Computed values

With r2SCAN+D3(BJ), we obtain for Ti$_{3}$RhAl$_{3}$Sn$_{2}$ [P$\bar{6}$2m, no. 189] (fixed Sc$_{3}$RhAl$_{3}$Sn$_{2}$ cell) a net magnetization of 0.32 μ_B/atom.

With WC, we obtain for La2Mn2O3Te2 [Immm] a net magnetization of 0.00 μ_B/atom.